Simulation summary

formula; system; method; remark; result
MeSH adsorbed on hydroxylated anatase TiO2(001), with 4.7 terminal OH per nm²; coverage 0.78 per nm², intact; r²SCAN+rVV10; the real surface's reconstruction is left out; "surface deformation energy 0.34 eV; adsorbate distortion energy 0.01 eV; interaction energy of adsorbate and substrate frozen in their adsorbed geometries -0.95 eV; nonlocal correlation contribution to the adsorption energy (dispersion) -0.24 eV; adsorption-induced change in zero-point energy 0.06 eV; harmonic wavenumber of the highest-frequency adsorbate mode 3157 cm⁻¹"
Si(OEt)4 adsorbed on α-cristobalite SiO2(101) with 4.9 Si-CH3 per nm²; intact molecule, surface coverage 0.61 nm^-2; r²SCAN+rVV10; -; "surface deformation energy 0.06 eV; adsorbate distortion energy 0.03 eV; interaction energy of adsorbate and substrate frozen in their adsorbed geometries -0.68 eV; nonlocal correlation contribution to the adsorption energy (dispersion) -0.52 eV"
H2O/O-terminated TiN(111), O filling the next N layer, one in three O bearing H; intact molecule, surface coverage 1.08 nm^-2; r²SCAN+rVV10; an idealized termination; "surface deformation energy 0.10 eV; adsorbate distortion energy 0.01 eV; interaction energy of adsorbate and substrate frozen in their adsorbed geometries -0.77 eV; nonlocal correlation contribution to the adsorption energy (dispersion) -0.11 eV; adsorption-induced change in zero-point energy 0.11 eV; harmonic wavenumber of the highest-frequency adsorbate mode 3678 cm⁻¹"
Zr(OMe)4 adsorbed on hydroxylated α-Al2O3(0001), with 15.3 bridging OH per nm²; coverage 0.73 per nm², intact; r²SCAN+rVV10; -; "surface deformation energy 1.20 eV; adsorbate distortion energy 1.84 eV; interaction energy of adsorbate and substrate frozen in their adsorbed geometries -4.99 eV; nonlocal correlation contribution to the adsorption energy (dispersion) -0.65 eV"
HF adsorbed on hydroxylated MgO(111), with 13.1 bridging OH per nm²; intact molecule, surface coverage 1.09 nm^-2; r²SCAN+rVV10; at best metastable, as a reacted form is lower in r2SCAN+rVV10; "surface deformation energy 0.31 eV; adsorbate distortion energy 0.26 eV; interaction energy of adsorbate and substrate frozen in their adsorbed geometries -1.45 eV; nonlocal correlation contribution to the adsorption energy (dispersion) -0.07 eV; adsorption-induced change in zero-point energy 0.06 eV; harmonic wavenumber of the highest-frequency adsorbate mode 2197 cm⁻¹"
atomic F adsorbed on hydroxylated monoclinic ZrO2(001), with 7.5 bridging OH per nm²; coverage 0.93 per nm²; r²SCAN+rVV10; a bond of the surface opens; "surface deformation energy 3.17 eV; interaction energy of adsorbate and substrate frozen in their adsorbed geometries -5.85 eV; nonlocal correlation contribution to the adsorption energy (dispersion) -0.09 eV; adsorption-induced change in zero-point energy 0.06 eV; harmonic wavenumber of the highest-frequency adsorbate mode 404 cm⁻¹"
SiH2(NEt2)2 adsorbed on bare monoclinic HfO2(-111); intact molecule, surface coverage 0.57 nm^-2; r²SCAN+rVV10; -; "surface deformation energy 0.82 eV; adsorbate distortion energy 1.79 eV; interaction energy of adsorbate and substrate frozen in their adsorbed geometries -4.73 eV; nonlocal correlation contribution to the adsorption energy (dispersion) -0.90 eV"
N2H4/Ru(0001), clean surface; intact molecule, surface coverage 0.99 nm^-2; r²SCAN+rVV10; -; "surface deformation energy 0.09 eV; adsorbate distortion energy 0.36 eV; interaction energy of adsorbate and substrate frozen in their adsorbed geometries -2.35 eV; nonlocal correlation contribution to the adsorption energy (dispersion) -0.34 eV; adsorption-induced change in zero-point energy 0.08 eV; harmonic wavenumber of the highest-frequency adsorbate mode 3485 cm⁻¹"
BCl3 adsorbed on an amorphous Si3N4 surface carrying 4.3 NH2 and 4.3 NH groups per nm²; intact molecule, surface coverage 0.86 nm^-2; r²SCAN+rVV10; "one small patch, and a learned potential made the glass; the surface is metastable, as it has a lower form"; "surface deformation energy 0.73 eV; adsorbate distortion energy 1.61 eV; interaction energy of adsorbate and substrate frozen in their adsorbed geometries -4.12 eV; nonlocal correlation contribution to the adsorption energy (dispersion) -0.36 eV; adsorption-induced change in zero-point energy 0.03 eV; harmonic wavenumber of the highest-frequency adsorbate mode 951 cm⁻¹"
SiH3(NiPr2) adsorbed on bare Ta(110); coverage 0.81 per nm², intact; r²SCAN+rVV10; at best metastable, as a reacted form is lower in r2SCAN+rVV10; "surface deformation energy 0.34 eV; adsorbate distortion energy 2.57 eV; interaction energy of adsorbate and substrate frozen in their adsorbed geometries -5.87 eV; nonlocal correlation contribution to the adsorption energy (dispersion) -0.80 eV"
NH3 adsorbed on bare monoclinic WO3(001); coverage 0.92 per nm², intact; r²SCAN+rVV10; -; "surface deformation energy 0.28 eV; adsorbate distortion energy 0.00 eV; interaction energy of adsorbate and substrate frozen in their adsorbed geometries -1.86 eV; nonlocal correlation contribution to the adsorption energy (dispersion) -0.20 eV; adsorption-induced change in zero-point energy 0.14 eV; harmonic wavenumber of the highest-frequency adsorbate mode 3547 cm⁻¹"
trisilylamine adsorbed on W(110), with half a layer of O in threefold hollows (2×1); intact molecule, surface coverage 0.88 nm^-2; r²SCAN+rVV10; at best metastable, as a reacted form is lower in r2SCAN+rVV10; "surface deformation energy 0.18 eV; adsorbate distortion energy 0.25 eV; interaction energy of adsorbate and substrate frozen in their adsorbed geometries -1.42 eV; nonlocal correlation contribution to the adsorption energy (dispersion) -0.61 eV"
2,2,6,6-tetramethyl-3,5-heptanedione (enol) adsorbed on Si(100)-(2×1), with one Cl on each dimer atom; intact molecule, surface coverage 0.42 nm^-2; r²SCAN+rVV10; -; "surface deformation energy 0.01 eV; adsorbate distortion energy 0.02 eV; interaction energy of adsorbate and substrate frozen in their adsorbed geometries -0.57 eV; nonlocal correlation contribution to the adsorption energy (dispersion) -0.41 eV"
1,2,4-triazole adsorbed on bare Mo(110); coverage 0.89 per nm², intact; r²SCAN+rVV10; -; "surface deformation energy 0.24 eV; adsorbate distortion energy 2.26 eV; interaction energy of adsorbate and substrate frozen in their adsorbed geometries -4.89 eV; nonlocal correlation contribution to the adsorption energy (dispersion) -0.51 eV"